Calculated properties

hexagonal Hf5Si3(10-10)/orthorhombic PdS2(001) by r2SCAN+rVV10 with HSE06 band edges (remark: this method failed a lab check: a barrier's change between two metals on one substrate) => electron barrier 0.44 eV, hole barrier 0.47 eV
Ni(111)/matlockite-structured LaOCl(001) by r2SCAN+rVV10 with HSE06 band edges => electron barrier 1.77 eV
cubic ZrMo2(100)/orthorhombic BaTiO3(010) by r2SCAN+rVV10 with HSE06 band edges (remark: this method failed a lab check: a barrier's change between two metals on one substrate) => electron barrier 0.14 eV, hole barrier 3.38 eV
orthorhombic Cu3Ge(100)/cubic C(111) by r2SCAN+rVV10 with HSE06 band edges (remark: this method failed a lab check: a barrier's change between two metals on one substrate) => electron barrier 4.64 eV, hole barrier 0.66 eV
orthorhombic YSi(001)/tetragonal KAgO(110) by r2SCAN+rVV10 with HSE06 band edges (remark: this method failed a lab check: a barrier's change between two metals on one substrate) => electron barrier 0.23 eV, hole barrier 2.73 eV
tetragonal TiH2(112)/monoclinic Ga2O3(100) by r2SCAN+rVV10 with HSE06 band edges (remark: this method failed a lab check: a barrier's change between two metals on one substrate) => electron barrier -0.14 eV, hole barrier 4.31 eV
amorphous Hf0.9Al0.1O1.19N0.51/Ga2AsP by r2SCAN with hybrid band edges (remark: a learned potential made the glass; this method failed its lab check) => electron barrier 0.933 eV, hole barrier 1.633 eV
hexagonal YSi2(10-11)/rhombohedral SbI3(10-11) by r2SCAN+rVV10 with HSE06 band edges (remark: this method failed a lab check: a barrier's change between two metals on one substrate) => electron barrier 0.71 eV, hole barrier 1.47 eV
Ru2Si/c-BN(110) interface by r2SCAN with HSE06 band edges (remark: this method failed its lab check) => electron barrier 3.05 eV, hole barrier 2.73 eV
Tl(0001)/ZrO2(001) (baddeleyite type) by r2SCAN+rVV10 with HSE06 band edges => electron barrier 0.97 eV
Ag(111)/B-type pentoxide-structured Nb2O5(110) by r2SCAN+rVV10 with HSE06 band edges => electron barrier 1.24 eV
I41/amd YSi2(103) on I41/amd TbPO4(110) by r2SCAN+rVV10 with HSE06 band edges (remark: this method failed a lab check: a barrier's change between two metals on one substrate; 4f levels left out) => electron barrier 3.14 eV, hole barrier 4.77 eV
Cu(111)/orthorhombic perovskite-structured LaInO3(100) by r2SCAN+rVV10 with HSE06 band edges => electron barrier 1.62 eV
hexagonal Ti3Al(10-10)/monoclinic ZrO2(110) by r2SCAN+rVV10 with HSE06 band edges (remark: this method failed a lab check: a barrier's change between two metals on one substrate) => electron barrier 1.18 eV, hole barrier 4.02 eV
Pd(111)/In2O3(11−20) (corundum type) by r2SCAN+rVV10 with HSE06 band edges => electron barrier 0.05 eV
amorphous Zr1O1.45N0.36 on SiGe by r2SCAN with hybrid band edges (remark: a learned potential made the glass; this method failed its lab check) => electron barrier 1.095 eV, hole barrier 2.163 eV
Cr(110)/zircon-structured HfSiO4(101) by r2SCAN+rVV10 with HSE06 band edges => electron barrier 2.99 eV
Sb_Si substitutional impurity at the Ti5Si3(10-11)∥Si(001) interface, impurity sheet density 1.69×10¹⁴ cm⁻² by HSE (remark: an idealized interface; the same calculation in r2SCAN failed its lab check) => electron barrier 0.15 eV, hole barrier 1.00 eV
Na(110)/Al2O3(0001) (corundum type) by r2SCAN+rVV10 with HSE06 band edges => electron barrier 2.61 eV
Sb_Ge substitutional impurity at the NiGe(212)∥Ge(001) interface, impurity sheet density 1.55×10¹⁴ cm⁻² by r²SCAN (remark: the Fermi level reaches a band edge; an idealized interface; this method failed its lab check) => electron barrier 0.25 eV, hole barrier 0.11 eV
Hf3Rh5/InP(001) interface by r2SCAN with HSE06 band edges (remark: this method failed its lab check) => electron barrier 0.34 eV, hole barrier 1.00 eV
CoGa3/4H-SiC(000-1) interface by r2SCAN with HSE06 band edges (remark: this method failed its lab check) => electron barrier 2.52 eV, hole barrier 0.61 eV
P63/mmc AuSn(10-11) on Pnma Ca2Ge(100) by r2SCAN+rVV10 with HSE06 band edges (remark: this method failed a lab check: a barrier's change between two metals on one substrate) => electron barrier 0.53 eV, hole barrier 0.17 eV
N in place of Si at the interface of CoSi2(001) on Si(001), sevenfold, 1.69×10¹⁴ per cm² by r²SCAN (remark: another sort of site lies lower; a lone dopant may differ; an idealized interface; this method failed its lab check) => electron barrier 0.48 eV, hole barrier 0.29 eV
hexagonal Mg(10-10)/monoclinic As2Te3(100) by r2SCAN+rVV10 with HSE06 band edges (remark: this method failed a lab check: a barrier's change between two metals on one substrate) => electron barrier 0.13 eV, hole barrier 0.53 eV
Ta5Si3 on Si(001), with segregated W by r2SCAN with HSE06 band edges (remark: this method failed its lab check) => electron barrier 0.44 eV, hole barrier 0.68 eV
TiAl(101)/rutile-structured MgF2(101) by r2SCAN+rVV10 with HSE06 band edges => electron barrier 2.75 eV
monolayer phosphorene on Pd(100) by r2SCAN+rVV10 with HSE06 band edges (remark: this method failed a lab check: a barrier's change between two contacts, against spectra) => electron barrier 0.49 eV, hole barrier 1.027 eV
Ir(111)/thortveitite-structured Y2Si2O7(111) by r2SCAN+rVV10 with HSE06 band edges => electron barrier 3.05 eV
hexagonal MnBi(10-10)/monoclinic As2Se3(010) by r2SCAN+rVV10 with HSE06 band edges (remark: this method failed a lab check: a barrier's change between two metals on one substrate) => electron barrier 1.34 eV, hole barrier 0.63 eV
LaGa2/GaAs(110) interface by r2SCAN with HSE06 band edges (remark: this method failed its lab check) => electron barrier 0.49 eV, hole barrier 0.74 eV
Ir(001)/rock salt-structured BaO(001) by r2SCAN+rVV10 with HSE06 band edges => electron barrier 1.90 eV